{"compound": "zincblende Si0.5Ge0.5", "space_group": "F-43m", "system": "boron substituting for germanium next to a vacant silicon site (BGe–VSi), an ordered alloy, charge -1, spin 1, about C3v symmetry, nucleus: Ge with 4 Si at 2.40 to 2.41 Å, 4.08 Å from the atom with the most spin, mean of 3 alike", "method": "HSE06", "remark": "the ground state is unsure; the isotropic part lacks core polarization", "isotropic ⁷³Ge hyperfine coupling a [MHz]": -4.19, "axial ⁷³Ge hyperfine coupling b (A∥ = a + 2b) [MHz]": -0.77}
{"compound": "diamond-cubic Ge", "space_group": "Fd-3m", "system": "divacancy (V2) (VGe–VGe), at the measured lattice, charge -2, spin 1, about C2h symmetry, nucleus: Ge with 4 Ge at 2.45 to 2.51 Å, 4.0 Å from the atom with the most spin, mean of 4 alike", "method": "HSE06", "remark": "the ground state is unsure; probably depends on the cell's size; the isotropic part lacks core polarization", "isotropic ⁷³Ge hyperfine coupling a [MHz]": -5.96, "axial ⁷³Ge hyperfine coupling b (A∥ = a + 2b) [MHz]": -0.68}